HSE06-D3//r2SCAN+rVV10 run on TaCl5 adsorbed on bare α-Al2O3(0001), coverage 0.73 per nm², intact (remark: not checked against measurements) finished: ΔE_ads (negative means binding) = -3.32 eV
r2SCAN+rVV10 run on H2Se adsorbed on bare Mo(110), coverage 0.89 per nm², intact (remark: this method missed its lab check; at best metastable, as a reacted form is lower in r2SCAN+rVV10) finished: ΔE_ads (negative means binding) = -1.20 eV
RPBE-D3//r2SCAN+rVV10 run on tricarbonyl(2,3-dimethylbutadiene)ruthenium adsorbed on diamond(100)-(2×1), with one H on each dimer atom, coverage 0.99 per nm², intact (remark: not checked against measurements) finished: ΔE_ads (negative means binding) = -0.52 eV
RPBE-D3//r2SCAN+rVV10 run on pyridine adsorbed on bare β-Si3N4(0001), coverage 0.67 per nm², intact (remark: not checked against measurements; the surface is metastable, as it has a lower form) finished: ΔE_ads (negative means binding) = -3.94 eV